With HSE06, we obtain for a V(As)-Be(Ga) pair in ZB AsGa (charge -1, spin 1/2, about Cs symmetry, nucleus: Ga with 4 As at 2.45 to 2.46 Å, 4.13 Å from the atom with the most spin, mean of 2 alike) (remark: this charge is never the stable one) a spin density integrated over the atom's Voronoi cell of 0.028 electrons, a s-projected spin magnetization within the atom's PAW sphere of 0.010 electrons, a l = 1 component of the spin population in the atom's PAW sphere of 0.012 electrons and a N_d↑ − N_d↓ in the atom's PAW sphere of 0.003 electrons.